Calculated properties

At the EAM (force field) level, triclinic AlCo2Cu4 (P1) (remark: without LO-TO splitting) shows a highest-frequency Γ mode without LO–TO splitting of 307 1/cm.
According to GGA-PBEsol, Ba2ZnSeO6 (R-3m) has a volume of 13.1 Å^3/atom.
At the WC level, cubic Zr4Ir7Ge6 (Im-3m) (at the lattice parameters of Zr4Co7Ge6) shows a density of states N(E) averaged over approximately E_F ± 0.4 eV of 0.243 states/eV per atom.
According to PET-OMat-S (machine-learned potential), trigonal CoSb2O6 (P-31m) has a modulus of rigidity (Hill average) of 56.72 GPa, a Young's modulus (Voigt–Reuss–Hill average) of 146.9 GPa, a C11 of 267.4 GPa, a C12 of 128.9 GPa, a C13 of 57.56 GPa and a C33 of 140.6 GPa.